First-principles data

## GaAl3N2P2 in Cmm2
DFT-LDA results
electronic density of states near the Fermi level (within about 0.2 eV): 0.125 states/eV per atom

## Ta2Ni in Fmmm
HSE results
electronic density of states near the Fermi level (within about 0.2 eV): 0.701 states/eV per atom
mean magnitude of the group velocity on the Fermi surface: 4.759 10⁵ m/s

## rhombohedral PdTi₂N in R3m, No. 160
OFR2 results
electronic density of states near the Fermi level (within about 0.2 eV): 0.797 states/eV per atom
mean magnitude of the group velocity on the Fermi surface: 2.338 10⁵ m/s

## B2 AlIr, (110) in-plane biaxial strain of +2.25%, no out-of-plane cell relaxation
r2SCAN+rVV10 results
electronic density of states near the Fermi level (within about 0.2 eV): 0.287 states/eV per atom
mean magnitude of the group velocity on the Fermi surface: 3.549 10⁵ m/s
energy relative to the unstrained structure: 23.62 meV atom⁻¹
avg. in-plane stress (+ = tension): 11.79 GPa

## hexagonal Ta₂Hf in P6̄2m, No. 189
r2SCAN+rVV10 results
electronic density of states near the Fermi level (within about 0.2 eV): 1.348 states/eV per atom

## ErHBr2 in P63/mmc
rVV10 results
remark: doubtful
electronic density of states near the Fermi level (within about 0.2 eV): 1.446 states/eV per atom

## tetragonal V₃Se₂ in I4/mmm, No. 139, in the Nb₃Se₂ lattice
r2SCAN+rVV10 results
electronic density of states near the Fermi level (within about 0.2 eV): 0.922 states/eV per atom

## Hf2MoPd in P4/mmm
TM results
electronic density of states near the Fermi level (within about 0.2 eV): 0.676 states/eV per atom
mean magnitude of the group velocity on the Fermi surface: 4.170 10⁵ m/s

## orthorhombic RuNbTaN₃ in Amm2, No. 38
GGA-PBEsol results
electronic density of states near the Fermi level (within about 0.2 eV): 0.354 states/eV per atom
Drude ħω_p (rms average over x, y and z): 3.321 eV
bulk resistivity × MFP, directional mean: 17.00 10⁻¹⁶ Ω m²

## tetragonal Ni₂NbTa in P4/mmm, No. 123
DFT-LDA results
electronic density of states near the Fermi level (within about 0.2 eV): 0.867 states/eV per atom

## SrCuFeB2 in I-4m2
r²SCAN results
electronic density of states near the Fermi level (within about 0.2 eV): 0.338 states/eV per atom
spin polarisation in the vicinity of the Fermi level: 45.62 %
maximum atom-resolved spin moment: 1.132 μ_B

## ZrTiMo in I4mm
HSE results
electronic density of states near the Fermi level (within about 0.2 eV): 1.047 states/eV per atom
mean magnitude of the group velocity on the Fermi surface: 2.956 10⁵ m/s